Computed values

Hg₅CrNi₂O₈ (P4/mmm, no. 123) was studied in GGA-PBEsol (remark: doubtful: it relaxed to a cell whose proportions differ from the given one's by over 8%), where its elastic constant C44 equals -65.68 GPa and its largest spin moment on one atom equals 2.328 μB.
Within r²SCAN, Si5Te6 (C2/m) is found to have a density of states within about 0.4 eV of the Fermi level of 0.383 states/eV per atom.
Within HSE06+D3(BJ), ZrSn₂S₆ (R3̄, no. 148) is found to have a volume of 22 Å³/atom.
LaScWO₆ (P312, no. 149) was studied in HSE, where its volume equals 14 Å³/atom.
Cu₂Sn (P6₃/mmc, no. 194) was studied in r²SCAN, where its density of states within about 0.2 eV of the Fermi level equals 0.266 states/eV per atom.
Experimentally, RuGa2 (Fddd) has an optical gap of 0.85 eV (300 K, direct). Within QSGW, RuGa₂ (Fddd, no. 70) is found to have a calculated band gap of 0.6 eV.
SnHg₂Cd₃Se₆ (C2, no. 5) was studied in r²SCAN, where its mean distance from the Cd site to its 6 nearest neighbours equals 2.854 Å.
Nb₃VAu₂ (P1, no. 1) was studied in vdW-DF3-opt1 (remark: doubtful: it includes the strain energy of another functional's geometry), where its energy of formation equals -0.1 eV/atom.